Simulation summary

compound & space group & case & theory & computed energy gap [eV] & experiment \\
\hline
monoclinic Ga$_2$ZnSeS$_3$ & Cm & - & mTASK & 3.18 & - \\
stannite-type ZnCu$_2$SiTe$_4$ & - & at 3 GPa & evGW0@r2SCAN & 0.96 & ZnCu2SiTe4 (stannite, I-42m) at ambient pressure: band gap = 1.47 eV (300 K, direct) \\
tetragonal InCoPt$_2$ & P4/mmm & in the Pt$_2$AuIn lattice & r2SCAN & 0.00 & - \\
monoclinic AlYLi$_2$SeS$_3$ & Pm & in the Li$_2$YScSeS$_3$ lattice & HSE06 & 2.22 & - \\